DFT results

* hydroxylated (-111) facet of m-HfO2 bearing 2.3 terminal and 2.3 bridging OH groups plus 2.3 adsorbed H2O per nm², F atom (bonded to 2 Hf of the surface; accepting an H bond from O) of reacted hexafluorobutadiene (split into F (on Hf) and C4F5 (on O)), adsorption density 0.76 nm⁻²: PBEsol ΔSCF on r²SCAN+rVV10 geometries (remark: its lab check passed, but had no case like this; other products may be lower) F 1s core-level binding energy (CLBE, from the surface's pre-adsorption vacuum level, aligned to one measured peak) 689.66 eV